Cl at a Σ = 13 (510)[001] symmetric tilt GB in face-centred cubic Cu, 0.98 nm² per solute atom
functional: DFT (PBEsol)
remark: the same calculation in r2SCAN missed its lab check
segregation energy from a substitutional site in bulk Cu (negative if bound) (most stable site): -1.22 eV